compound	space group	functional	highest vibration at Γ, with the longitudinal shift [cm⁻¹]
ferrous chloride	C2/m	PBEsol+U	291